compound	symmetry	system	functional	remark	integrated p spin density inside the atomic PAW sphere [electrons]
o-HfO2	Pca21	pair made of carbon at the oxygen position and a vacant oxygen site, charge +1, spin 1/2, on the O site with 4 Hf at a mean 2.18 Å and the O site with 4 Hf at a mean 2.18 Å, about C1 symmetry, nucleus: O with 3 Hf at 2.03 to 2.13 Å, 2.78 Å from the atom with the most spin	DFT-HSE06	this charge is never the stable one; the electron may be partly the host's own	0.031